First-principles data

HSE predicts that a Ga vacancy near the interface of Al2O3 on GaN(0001) (d = 6.1 Å from interface 1 into GaN, (0001) Ga-face of GaN abutting Al₂O₃, NN: 4 N) (remark: one site in one model; this method missed its lab check) has an ε(0/-1) − E_VBM, GaN of 1.41 eV, a conduction band minimum of GaN minus the (0/-1) charge transition level of 1.80 eV, a trap energy ET − EV for the 0/-1 transition, with respect to the a-Al₂O₃ valence band of 1.78 eV, a (0/-1) charge transition level below the CBM of amorphous Al₂O₃ of 3.66 eV, an ε(-1/-2) − E_VBM, GaN of 1.82 eV and a conduction band minimum of GaN minus the (-1/-2) charge transition level of 1.39 eV.
TASK predicts that the H interstitial at Si₃N₄/polar GaN interfaces (in amorphous Si₃N₄, 0.9 Å from interface 2 with N-face GaN(000-1), bonded to 1 N in charge state +1 and to 1 Si in charge state -1) (remark: one site in one model; one charge is only metastable; the same calculation in HSE06 missed its lab check) has an ε(+1/0) − E_VBM, GaN of 4.59 eV.
TASK gives V_O near the SiO₂/GaN interface on the polar faces of GaN (depth 2.5 Å in a-SiO₂ from interface 1 with the Ga face (0001) of GaN, site with 2 Si neighbours) (remark: one site in one model; a lower state of another sort isn't counted; the defect moves or rebonds away from this site; a charge may be bound only by the small cell; the same calculation in HSE06 missed its lab check) an ε(+2/0) − E_VBM, GaN of 1.27 eV.